crystal  symmetry  system  method  electron affinity [eV]
BP  -  (110) film, about 10 Å thick, with As for the outermost P  WC  4.8
ordered AlP0.5As0.5  #160  (11-20) facet, 7.9 Å film  r²SCAN  4.2